Calculated properties

Crystal, Symmetry, Functional, Vibrational free energy (50 K) [meV/atom], Vibrational free energy (100 K) [meV/atom], Vibrational free energy (200 K) [meV/atom], Vibrational free energy (298 K) [meV/atom], Vibrational free energy (600 K) [meV/atom], Vibrational free energy (1000 K) [meV/atom]
Mn, I-43m, r2SCAN, 32, 29, 12, -17, -145, -376
CsBaPS4, Pnma, r2SCAN+rVV10, 38, 32, 11, -21, -158, -399
AgGa5Se4S4, P-42m, r2SCAN, 34, 30, 10, -19, -152, -388
Ti2ZnC, P63/mmc, r2SCAN, 58, 55, 43, 23, -78, -267
CaBi2SnO8, Cmmm, r2SCAN, 62, 60, 49, 31, -61, -240
Cs4Bi2MnCl12, R-3m, r2SCAN+U+rVV10, 19, 11, -20, -62, -236, -527
SrLaMgRuO6, Pc, r2SCAN, 61, 60, 50, 32, -59, -236
luzonite-type In3GaAs4, P-43m, r2SCAN+rVV10, 28, 23, 1, -33, -177, -429
Tb2SiO4Se, Pbcm, r2SCAN, 68, 66, 54, 35, -59, -239
AgInTeS, Cc, r2SCAN+rVV10, 23, 16, -12, -51, -215, -492
BaAs, P-62m, r2SCAN+rVV10, 18, 11, -18, -59, -228, -512
Ni3PtSi4, P2_1/m, r2SCAN, 45, 44, 32, 10, -96, -294
Zr2Te, Pnma, r2SCAN, 27, 23, 2, -29, -170, -417
Ag3VTe4, P-43m, r2SCAN+rVV10, 21, 13, -16, -57, -225, -507
LaMg2MnN4, Pmn2_1, r2SCAN, 69, 68, 59, 44, -40, -205
In2TeS4, I4/m, r2SCAN+rVV10, 33, 28, 7, -23, -161, -401